{"formula": "cubic Ir7Ga", "sg": "Fm-3m, #225", "xc": "PET-OMat-S (machine-learned potential)", "bulk modulus K [GPa]": 309}